Simulation summary

Within TM, angelellite (As2Fe4O11) (#2) (remark: not the ground state) is found to have a magnetic moment per atom of 1.06 Bohr magnetons per atom.

Within PET-MAD-S 1.6 (machine-learned potential), GeIn2La3 (#164) is found to have a lowest ω_opt(Γ) (< 0 if imaginary) of 33.79 1/cm.

Within GGA-PBEsol, the (010) surface of Fe2AgS3 (P21/c) (9.2 Å film) (remark: doubtful) is found to have a WF of 5.28 eV.

A neutral vacancy on the phosphorus sublattice in PPd8Zn2 (#123) (calculated in a cell of 44 atoms) was studied in r2SCAN+D3(BJ)-ATM, where its average DOS within approximately ±0.4 eV of the Fermi level equals 0.699 states/eV per atom.

A sheet of BiGe2Sb3Te8 (#6) (thickness 1 layer) was studied in HSE06@PBE (remark: doubtful), where its ionization potential (IP) equals 5.30 eV.

Ag11CuSbSn3 (#25) was studied in r²SCAN, where its lattice parameter a equals 4.781 angstrom, its b-axis length equals 11.88 angstrom and its lattice parameter c equals 5.237 angstrom.

Within GGA-PBEsol, a neutral iridium-on-cobalt antisite defect in CoGa2Ir (#225) (32-atom supercell, referenced to the pure elements) is found to have an E_form of -0.09 eV.

Within LDA, NbNiSi2Ta (#8) (remark: doubtful: it includes the strain energy of another functional's geometry) is found to have a ΔH_mix relative to Nb2NiSi2 (Immm) and Ta2NiSi2 (Immm) of -1.042 meV atom⁻¹.

Within HSE12s, a (11-20) slab of Co2Fe2Ni (#160) (film thickness 4.9 Å) is found to have a calculated energy band gap of 0.00 eV.

A (100) slab of MgO4Zn3 (#139) (film thickness 6.4 Å) was studied in HSE06, where its average nearest-neighbor distance equals 2.108 angstrom, its height difference between the highest and lowest nuclei in the film equals 4.308 angstrom and its minimum distance between any two atoms equals 2.063 angstrom.

A (100) slab of AgAu4Sn (#12) (film thickness 9.6 Å) was studied in r2SCAN+SOC (remark: doubtful: it includes the strain energy of another functional's geometry), where its surface formation energy equals 0.71 J m-2.

Ca4GeS2Te3 (#1) was studied in GGA-PBEsol (remark: doubtful: two programs disagree under PBEsol), where its refractive index at 589 nm equals 3.518.

Within BEEF-vdW, palladium substituting for iridium in FeGaHfIr (#216) (substituted fraction x = 1/8) is found to have a calculated highest occupied to lowest unoccupied eigenvalue gap of 0.000 eV.

Within r2SCAN+rVV10, BrCa4Cl3S4Tl4 (#160) is found to have an orientationally averaged effective hole mass (harmonic average) of 0.668 m_0 and a ΔH_mix relative to CaTlSCl (R3m) and CaTlSBr (R3m) of 0.599 meV atom⁻¹.

A (11-20) slab of Co2FeNi2 (#160) (film thickness 3.7 Å) was studied in MACE-MPA-0 (machine-learned potential), where its surface formation energy equals 2.39 J m-2.

Indium substituting for iron (next to 4 Fe and 4 Ge) in Fe3Ge (#225) (8.33% In substitution) was studied in r²SCAN, where its average DOS within approximately ±0.4 eV of the Fermi level equals 0.638 states/eV per atom, its degree of spin polarisation around EF equals -41.01 %, its net spin magnetic moment per cell equals 25.89 Bohr magnetons and its largest atomic spin magnetic moment equals 2.687 Bohr magnetons.